First-principles data

compound, space group, theory, result
tetragonal Ni₅Al₄As, P4/mmm, r2SCAN meta-GGA, average volume per atom 12.1 Å3/atom
orthorhombic Au₂PbP₂, Cmcm, r2SCAN meta-GGA, E_f -0.17 eV per atom
Th2Rh2Pb, Immm, r2SCAN meta-GGA, E_f -0.76 eV per atom
tetragonal Th₅O₆Se₄, I4/mmm, r2SCAN meta-GGA, E_f -3.42 eV per atom